DFT results

Within PET-OMat-S (machine-learned potential), Pd8Cu3 (space group C2/m) is found to have a formation energy per atom of -0.07 eV/atom. Within DFT-r2SCAN, strontium metatantalate (SrTa<sub>2</sub>O<sub>6</sub>) (space group C2/m) is found to have a formation energy per atom of -3.27 eV/atom. Within DFT-PBEsol, Ag2AlGaTe4 (space group P21) is found to have a formation energy per atom of -0.22 eV/atom. Within DFT-PBEsol, Ag<sub>2</sub>GaS<sub>4</sub>Sr (space group I-42m) is found to have a formation energy per atom of -0.83 eV/atom. Within PET-OMat-S (machine-learned potential), NiPt<sub>3</sub>Ta<sub>8</sub> (space group P422) is found to have a formation energy per atom of -0.38 eV/atom. Within AM05, As<sub>2</sub>Ba<sub>4</sub>NPZn<sub>2</sub> (space group Pm) (remark: doubtful: it includes the strain energy of another functional's geometry) is found to have a formation energy per atom of -0.77 eV/atom. Cr<sub>2</sub>Fe<sub>5</sub> (space group I4/mmm) was studied in PET-OMat-S (machine-learned potential), where its formation energy per atom equals 0.04 eV/atom. Co<sub>2</sub>Ge<sub>3</sub>RhSc<sub>3</sub> (space group Amm2) was studied in DFT-r2SCAN, where its formation energy per atom equals -0.79 eV/atom. Within MACE-MPA-0 (machine-learned potential), Br<sub>2</sub>Cl<sub>4</sub>K<sub>2</sub>Mn (space group I4/mmm) is found to have a formation energy per atom of -1.47 eV/atom. Within DFT-HSE06, ordered Sb<sub>2</sub>Se<sub>0.5</sub>Te<sub>2.5</sub> (space group Imm2) (remark: doubtful: it includes the strain energy of another functional's geometry) is found to have a formation energy per atom of 0.06 eV/atom. Within SevenNet-l3i5+D3(BJ) (machine-learned potential), I<sub>4</sub>OS<sub>3</sub>Zr<sub>2</sub> (space group P1) is found to have a formation energy per atom of -1.28 eV/atom. Within DFT-r2SCAN, Al<sub>5</sub>Ir<sub>4</sub>Rh (space group P4/mmm) is found to have a formation energy per atom of -1.09 eV/atom. Within PET-OMAD-S (machine-learned potential), B8P2As2Bi3Sb (space group Pm) is found to have a formation energy per atom of 0.39 eV/atom. LaNa<sub>2</sub>SbTe<sub>4</sub> (space group P2/m) was studied in DFT-PBEsol, where its formation energy per atom equals -0.88 eV/atom. Within rev-vdW-DF2, PdRu<sub>4</sub>Ti<sub>5</sub> (space group P4/mmm) (remark: doubtful: it includes the strain energy of another functional's geometry) is found to have a formation energy per atom of -0.69 eV/atom. NbO<sub>4</sub>V (space group P2/c) was studied in DFT-r2SCAN, where its formation energy per atom equals -2.82 eV/atom. Cd<sub>2</sub>MgS<sub>3</sub> (space group Cc) was studied in TM (remark: doubtful: it includes the strain energy of another functional's geometry), where its formation energy per atom equals -0.89 eV/atom. A 2D slab of Mo<sub>2</sub>S<sub>10</sub>Sn<sub>2</sub>W (space group Cm) (1-layer) was studied in GAM (remark: doubtful: it includes the strain energy of another functional's geometry), where its formation energy per atom equals -0.08 eV/atom. BaLi<sub>2</sub>SSiTe<sub>3</sub> (space group Cm) was studied in DFT-r2SCAN, where its formation energy per atom equals -1.17 eV/atom. Within DFT-HSE06, Y2CoZn (space group Fm-3m) (remark: doubtful: it includes the strain energy of another functional's geometry) is found to have a formation energy per atom of -0.08 eV/atom. Within DFT (LDA), Ga<sub>3</sub>InN<sub>2</sub>Sb<sub>2</sub> (space group C2) (remark: doubtful: it includes the strain energy of another functional's geometry) is found to have a formation energy per atom of -0.14 eV/atom. F<sub>6</sub>MgMo (space group C2/m) was studied in vdW-DF-C09, where its formation energy per atom equals -2.89 eV/atom. BaSiSr (space group Pnma) was studied in MACE-MPA-0 (machine-learned potential), where its formation energy per atom equals -0.36 eV/atom. Ni<sub>3</sub>P<sub>4</sub>PdTi<sub>3</sub> (space group Pm) was studied in optPBE-vdW (remark: doubtful: it includes the strain energy of another functional's geometry), where its formation energy per atom equals -0.87 eV/atom. PbS<sub>3</sub>Sr<sub>2</sub> (space group C2/c) was studied in DFT (LDA), where its formation energy per atom equals -1.75 eV/atom. Within MACE-MPA-0 (machine-learned potential), Mg<sub>3</sub>SSi (space group Imma) is found to have a formation energy per atom of -0.42 eV/atom. F<sub>6</sub>RaSr<sub>2</sub> (space group I4/mmm) was studied in DFT-HSE06, where its formation energy per atom equals -4.00 eV/atom. Mn2Rh3Ge (space group P-3m1) was studied in MACE-MPA-0 (machine-learned potential), where its formation energy per atom equals -0.40 eV/atom. Within optB88-vdW, CaIn<sub>2</sub>Ir<sub>4</sub>Sn<sub>4</sub> (space group I-42m) (remark: doubtful: it includes the strain energy of another functional's geometry) is found to have a formation energy per atom of -0.23 eV/atom. Ag<sub>4</sub>Cu<sub>3</sub> (space group C2/m) was studied in MACE-MPA-0 (machine-learned potential), where its formation energy per atom equals 0.07 eV/atom. Ag<sub>3</sub>Pt<sub>2</sub> (space group I4/mmm) was studied in DFT-HSE06 (remark: doubtful: it includes the strain energy of another functional's geometry), where its formation energy per atom equals -0.01 eV/atom. Within HSE06+D3(BJ), HfZr2S6 (space group P-31m) (remark: doubtful: it includes the strain energy of another functional's geometry) is found to have a formation energy per atom of -1.84 eV/atom.